First-principles data

r2SCAN+U run on CoGeIrO6 in P-31c finished: Vzz(Ir) = 7.69 ×10²¹ V/m², η of the EFG at Ir = 0.10, abs(CQ) for Ir = 152 MHz, frequency of the uppermost Ir NQR line = 75.9 MHz
r²SCAN run on RhPdPt2 in R-3m, #166 finished: Vzz(Pd) = -0.56 ×10²¹ V/m², abs(CQ) for Pd = 8.88 MHz, frequency of the uppermost Pd NQR line = 2.66 MHz